crystal; space group; method; remark; ΔEf [eV/atom]
β-K2Hg3Ge2S8; -; PBE+D3(BJ); doubtful: it includes the strain energy of another functional's geometry; -0.64
Ge3Si2C3; P3m1, trigonal; DFT (PBEsol); -; 1.05
AgVAs2O7; P-1; PBE+U; -; -1.68
Al2YN3; Immm, orthorhombic; DFT (PBE); -; -1.10
ordered PbS0.2Se0.8; Immm, orthorhombic; PET-MAD-S 1.6 (machine-learned potential); -; -0.69
Al2BP3; P3m1, trigonal; DFT-LDA; -; -0.33
Ta2SiS2; R-3m, rhombohedral; PBE+D3(BJ); -; -0.65
Ta2Nb2WSi5; R-3m, rhombohedral; DFT (PBE); -; 0.00
PtCuGa2; P4/mmm, tetragonal; DFT (PBEsol); -; -0.32
EuEr2O4; Pnma, orthorhombic; PBE+U; -; -3.77
CuBF4; Cmcm, orthorhombic; LAK; doubtful: it includes the strain energy of another functional's geometry; -2.46
SnZn2CdO4; Pm; DFT (PBE); -; -1.20
CeNiSn; Pnma, orthorhombic; DFT (PBEsol); -; -0.59
Eu3FeZn5; R-3, rhombohedral; PBE+U; -; -0.06
KAlHf2O6; P4/mmm; DFT (PBEsol); -; -2.50
YAl3Te4; I422, tetragonal; SevenNet-0 (machine-learned potential); -; -0.45